rev-vdW-DF2 gives the surface reaction HI* + O* → OH* + I* on the Si-terminated tetragonal MoSi2(112) surface (remark: not checked against measurements) a ΔE_r (each adsorbed species calculated separately) of -1.71 eV.

HSE06 predicts that N at the C position paired with F at the C position in 4H-SiC (4H polytype, charge -1, spin 1/2, on the hexagonal site of C and the quasi-cubic site of C, about C1 symmetry, nucleus: Si with 3 C at 1.88 to 1.96 Å and 1 F at 2.01 Å, with the most spin) has a net unpaired spin inside the atomic Voronoi polyhedron of 0.251 electrons, a spin-up minus spin-down s occupation in the atom's PAW sphere of 0.039 electrons, a p contribution to the site's PAW-sphere spin magnetisation of 0.082 electrons and a N_d↑ − N_d↓ in the atom's PAW sphere of 0.009 electrons.

r²SCAN ΔSCF predicts that the O atom (of those within 4 Å) whose 1s level changes most at an O vacancy holding one H (charge +1) in amorphous InGaZnO_x (In/Ga/Zn molar ratio 2/1/3) (remark: not checked against measurements; a learned potential made the glass) has a 1σ spread of the O 1s core-level binding-energy shift over 6 sites of 0.50 eV.

r²SCAN-D4/SMD//B3LYP-D4 predicts that the aqueous cleavage of the Ga-O bond of [Ga(OH)3-OSi(OH)3]⁻ (a cluster model of a silicate of Ga) by HF (3 further explicit waters, etchant at 1 mol/L, a path on which the metal first binds the new group) (remark: this method missed its lab check; the metal has fewer neighbors than in many solids, so may react far more easily than its film; the metal may hold too few waters; ωB97M-V's barriers on metals are below measured ones; forms with a further bridge, which can be much lower, were left out) has an effective activation Gibbs energy at 25 °C (maximum rise above the lowest preceding minimum, reactants included) of 43.2 kJ mol⁻¹ and a per-bond log10 TST rate (rate in s⁻¹) for 1 M etchant at T = 25 °C of 5.2.

RPBE at r²SCAN's lattice gives Si at the Ga position paired with Si at the Ga position in monoclinic InGaZnO4 [P2/m] (Ga/Zn row ordering, q = +2, point group Ci, close to C2h) a mean Si–O bond length over 4 bonds for the other of the two Si atoms in the defect of 1.658 Å and a mean separation of one of the defect's two silicon atoms from 4 neighbouring oxygen atoms of 1.658 Å.

r²SCAN predicts that C-for-Si substitution at the CSL interface of B20 CoSi(001) and TiN(111) (N-terminated) (interfacial solute density of one atom per 1.15 nm², 6:15 surface cells in coincidence at 0°, TiN side strained by 1.5% and -2.4%) (remark: not checked against measurements; an idealized interface, with no sites tried inside the TiN; may not be fully relaxed; the host has moments that may be an artifact; the interface was relaxed in a higher electronic state) has an E_seg at the TiN fracture surface vs. a bulk CoSi substitutional site (negative = bound) of -0.41 eV.

PBEsol predicts that Mg substituting for Ti at the (011) twin boundary in C54 TiSi2 (0.88 solute atoms per nm², with a the shortest axis and c the longest) (remark: not checked against measurements) has a minimum E_seg with respect to an equivalent bulk TiSi2 site (negative if bound) of -0.68 eV.

PBE0-D3(BJ) gives the gas-phase reaction MoCp2Cl2 → MoCpCl2 + Cp (remark: not checked against measurements) a 298 K enthalpy of reaction of 244.5 kJ mol⁻¹ and a ΔS_reaction (T = 298 K, P = 1 bar) of 249 J/(mol K).

PBE0-D3(BJ)/SMD//B3LYP-D4 predicts that the acid hydrolysis of the Si-O bond in SiF3-OH by aqueous H3O⁺ (microsolvated by 3 extra waters, 1 mol/L etchant, associative route) (remark: this method missed its lab check; probably too high, as the hydronium must stay beside the bond) has a free energy of the pre-reaction complex with respect to the isolated reactants at 25 °C of 25.9 kJ mol⁻¹, a relative Gibbs energy of TS1 (Si-O formation, 25 °C, separated reactants taken as zero) of 54.8 kJ mol⁻¹, a G(first intermediate, adduct) − G(separated reactants) at 25 °C of 48.2 kJ mol⁻¹, a G(TS2, 2 H transfers) − G(separated reactants) at 25 °C of 66.3 kJ mol⁻¹, a Gibbs free energy change from the separated reactants to the second intermediate, an adduct, at 25 °C of 47.6 kJ mol⁻¹ and a relative Gibbs energy of TS3 (Si-O scission, 25 °C, separated reactants = 0) of 55.8 kJ mol⁻¹.

vdW-DF2 gives tBuNH2 adsorbed on bare Rh(111) (molecular adsorption, coverage 1.01 nm⁻²) a min. d(N–Rh), adsorbate N to surface Rh of 2.26 Å.

r²SCAN predicts that an O atom (bonded to 1 In and 3 Zn; 2.84 Å from the defect) at an O vacancy (charge 0; the missing O was bonded to 1 In and 3 Zn; nearest metals Zn at 1.7 Å, In at 1.9 Å, Zn at 2.1 Å, Zn at 2.4 Å and Zn at 3.2 Å) in non-crystalline In-Zn oxide of metal composition In:Zn = 1:3 (remark: such values missed their lab check; a learned potential made the glass; it may ionize in a larger cell) has a ¹⁷O quadrupole coupling C_Q (eQV_zz/h) of 2.44 MHz and a η_Q of 0.15.

B2GP-PLYP-D3(BJ)//ωB97X-D3(BJ) predicts that the gas-phase dissociative electron attachment e⁻ + GeMe(CF3) → Ge(CF3) + CH3⁻ (remark: not checked against measurements) has a thermodynamic threshold (T = 0 K) of 2.83 eV.

r²SCAN gives the intrinsic-type stacking fault on the (111) plane of cubic C [Fd-3m] (n = 10×10²⁰ cm⁻³) (remark: not checked against measurements) a fault energy per unit area of 342 mJ/m².

r²SCAN with HSE06 band edges gives the Cl interstitial in cubic BN [F-43m] (remark: a lower state may be missing; the host's gap may be too narrow) a (0/+1) CTL above the VBM of 3.49 eV and a (0/+1) CTL below the CBM of 2.30 eV.

optB88-vdW//rev-vdW-DF2 predicts that the elementary step CH2NC(CH3)NC* → CHNC(CH3)NC* + H* at the Co/Si-terminated (100) surface of CoSi (remark: the same calculation in rev-vdW-DF2 missed its lab check) has an activation energy (E_a) relative to the adsorbed reactant state of 0.82 eV.

PBE0-D3(BJ)//ωB97X-D3(BJ) predicts that gaseous SiBr(OMe)3 (name: bromotrimethoxysilane) (remark: not checked against measurements; the ion is at best metastable) has an EA_ad of -0.36 eV and an anion VDE of 1.99 eV.

r²SCAN + harmonic transition-state theory gives an O vacancy near the interface of SiO2 on Si-strained Si0.75Ge0.25(001) (5.7 Å into the amorphous SiO2 from interface 1, total charge 0, reaction: Si-Si + H2 → Si-H + H-Si) (remark: one path at one site in one model; only H's modes are counted; no tunnelling; not checked against measurements) a hydrogen/deuterium rate ratio of the forward reaction at 125 °C of 2.3, a hydrogen/deuterium rate ratio of the forward reaction at 400 °C of 2.1, a k_r,H/k_r,D at 125 °C of 2.6 and a k_r,H/k_r,D at 400 °C of 1.9.

r²SCAN gives a pair of substitutional Si and S atoms on the Cu sublattice of cubic Cu [Fm-3m] (108-site supercell, pair separation 4.46 Å, lattice-site separation 4.37 Å, 2 common host neighbors) a nearest S–Cu separation of 2.48 Å and a displacement of S from the ideal lattice site of 0.09 Å.

ωB97M-V//ωB97X-D3(BJ) predicts that the gas-phase dissociative ionization e⁻ + Zr(NEt2)4 → Zr(NEt2)3 + NEt2⁺ (rearranged) + 2 e⁻ (remark: not checked against measurements) has a thermodynamic threshold (T = 0 K) of 8.93 eV.

r²SCAN predicts that B at the N position in monoclinic YAl3N4 [Cm] (ordered alloy, Wyckoff position 2a, neighbors: 2 Al + 2 Y, mean distance 1.99 Å) has an unpaired-electron count n_unp at a net charge of +5 of 1, an unpaired-electron count n_unp at a net charge of +4 of 0.0, an unpaired-electron count n_unp at a net charge of +2 of 0.0, an unpaired-electron count n_unp at a net charge of +1 of 1, an unpaired-electron count n_unp at a net charge of 0 of 0.0 and an unpaired-electron count n_unp at a net charge of -1 of 1.

r²SCAN+rVV10 predicts that the reaction [C2H4S2]H* + HfCl4 → [C2H4S2]HfCl3* + HCl at a full inhibitor layer of 1,2-ethanedithiol (bound by ethanedithiol + NH2* → C2H5S2* + NH3; 3.4 per nm²), less one molecule per cell, on a-Si3N4 slab terminated by NH2 (4.3 nm⁻²) and NH (4.3 nm⁻²) (in-plane cell area 1.16 nm²) (remark: one patch of a glass that a learned potential made; the reference layer relaxed to a lower form; the slab has a lower form) has a r‡(H–Cl) for the reacting atoms of 1.37 Å, a r‡(Hf–S) for the reacting atoms of 2.45 Å, a r‡(S–H) for the reacting atoms of 1.97 Å and a r‡(Hf–Cl) for the reacting atoms of 3.24 Å.

HSE06 gives P at the O position in α-quartz SiO2 (charge 0, spin 1/2, about C1 symmetry, nucleus: Si with 3 O at 1.61 to 1.62 Å and 1 P at 2.17 Å, 2.17 Å from the atom with the most spin, mean of 2 alike) a net unpaired spin inside the atomic Voronoi polyhedron of 0.021 electrons, a spin-up minus spin-down s occupation in the atom's PAW sphere of -0.004 electrons, a p contribution to the site's PAW-sphere spin magnetisation of -0.004 electrons and a N_d↑ − N_d↓ in the atom's PAW sphere of 0.004 electrons.

a collision-limit estimate on ωB97M-V//PBE0-D3(BJ) predicts that the gas-phase reaction NbF4(OEt) → NbF4 + OEt (remark: not checked against measurements) has a log10 of the upper limit to the high-pressure-limit rate constant (s⁻¹) at 200 °C of -21.8, a log10 of the upper limit to the high-pressure-limit rate constant (s⁻¹) at 300 °C of -14.6 and a log10 of the upper limit to the high-pressure-limit rate constant (s⁻¹) at 400 °C of -9.5.

r²SCAN predicts that the (301)[010] symmetric tilt grain boundary in θ-CuAl2 (remark: not checked against measurements; may include another fault beside the boundary) has a γ_GB of 0.508 J m⁻² and an area-normalised excess volume of -0.04 Å.